With HISS, we obtain for V_O near the a-SiO2/a-InGaZnO4 interface (3.3 angstroms inside the InGaZnO4 (amorphous) from interface 1) (remark: one site in one model; a metastable level in HSE06; the glass itself may hold the carrier; includes a wider rearrangement of the stack; the same calculation in HSE06 missed its lab check) a thermodynamic transition level ε(+1/0) relative to the valence band maximum of amorphous InGaZnO4 of 3.16 eV. With DFT (r2SCAN), we obtain for an O vacancy with added S near the interface of amorphous Al2O3 on amorphous InGaZnO4 (5.1 Å into the amorphous Al2O3 from interface 1) (remark: one site in one model; includes a wider rearrangement of the stack; the same calculation in HSE06 missed its lab check) a thermodynamic transition level ε(+4/+2) relative to the valence band maximum of amorphous InGaZnO4 of 0.64 eV.